Calculated properties

[DFT (r2SCAN)] HfV on amorphous ZrO2 (remark: a learned potential made the glass): work function of the parted electrode = 3.63 eV, unrelaxed work of separation = 4.36 J/m²
[r²SCAN+rVV10] rhombohedral Hf3CN (space group R3m): calculated band gap = 0.00 eV
[r²SCAN+rVV10 with HSE06 band edges] tetragonal BiOCl (001)/rhombohedral Sr2NI (11-20): valence offset (film less substrate) = -3.21 eV, conduction offset (film less substrate) = -2.65 eV
[r²SCAN+rVV10] cubic MgAg (100) on a B1 MgO (100) substrate (remark: this method failed a lab check: work of separation): work of separation = 0.629 J/m²
[r²SCAN+rVV10 with HSE06 band edges] PtS2/SiH van der Waals heterostructure: electron barrier from the lower sheet into the upper = -1.64 eV
[r²SCAN+rVV10] cubic CuBr (110) on a rhombohedral LaAlO3 (10-14) substrate: work of separation = 0.993 J/m², shortest distance across = 1.86 Å, interface dipole = 1.07 eV
[r²SCAN+rVV10] cubic RuAl (100) on a cubic GaN (100) substrate: shortest distance across = 1.93 Å, interface dipole = -2.83 eV
[r²SCAN+rVV10 with HSE06 band edges] SiH on BiOI (remark: this method failed a lab check: barrier for holes): hole barrier from the lower sheet into the upper = -1.24 eV
[r²SCAN+rVV10] half-Heusler YPtSb (110) on a rhombohedral NaHoS2 (10-14) substrate: work of separation = 0.906 J/m², shortest distance across = 2.55 Å, interface dipole = 0.581 eV
[r²SCAN+rVV10 with HSE06 band edges] cubic ZnTe (110)/NaCl-type LiI (100), lattice match 3: valence offset (film less substrate) = 1.31 eV, conduction offset (film less substrate) = -1.62 eV
[r²SCAN+rVV10] C2/m CuAl(10-1) on Fm-3m CaS(100), fit 2 (remark: this method failed a lab check: work of separation): work of separation = 1.12 J/m²
[DFT (r2SCAN)] cubic Ti6Sn2N (space group Fm-3m): net magnetic moment = 0.00 μB/atom
[r²SCAN+rVV10] trigonal Ag2F (10-10) on a monoclinic Ga2O3 (100) substrate: shortest distance across = 1.99 Å, interface dipole = -0.698 eV
[r²SCAN+rVV10] bct In (001) on a hexagonal GaN (10-10) substrate: shortest distance across = 2.23 Å, interface dipole = -0.534 eV
[r²SCAN+rVV10] hexagonal WC (11-20) on a hexagonal ZnO (11-20) substrate (remark: this method failed a lab check: work of separation): work of separation = 2.47 J/m²
[r²SCAN+rVV10] cubic RbI (100) on an orthorhombic Rb2S3 (100) substrate: work of separation = 0.192 J/m², shortest distance across = 3.12 Å, interface dipole = -0.753 eV
[r²SCAN+rVV10] B1 LiF (100) on a trigonal Pr2O3 (0001) substrate: work of separation = 0.487 J/m², shortest distance across = 2.03 Å, interface dipole = -0.385 eV
[DFT (r2SCAN)] tetragonal HfRuRh2In2 (space group P4mm): shear modulus = 67 GPa, Young's modulus = 178 GPa
[DFT (r2SCAN)] L12 Cu3Al: bulk modulus = 152 GPa
[r²SCAN+rVV10] tetragonal Nb6AuIn (space group P4/mmm), partner: Zn(0001), face: (1 1 0): work of adhesion to Zn(0001) by r2SCAN+rVV10 = 2.92 J/m², wetting ratio with Zn(0001) by r2SCAN+rVV10 = 2.45, energy of the interface with Zn(0001) by r2SCAN+rVV10 = -0.09 J/m²
[r²SCAN+rVV10] orthorhombic Te2SO7 (010) on a sodalite-type Ca4Al6O13 (100) substrate: work of separation = 0.211 J/m², shortest distance across = 1.98 Å, interface dipole = -0.0473 eV
[r²SCAN+rVV10 with HSE06 band edges] MoO3/GaSe van der Waals heterostructure (remark: unreliable, as it has next to no gap; this method failed a lab check: barrier for holes): hole barrier from the lower sheet into the upper = 2.37 eV
[DFT (r2SCAN)] hexagonal ZrTa2GaC2 (space group P63/mmc): formation energy = -0.74 eV/atom
[r²SCAN, for its lowest face] CoNi3Si8 (space group P4/mmm): surface energy = 1.29 J/m², work function = 4.81 eV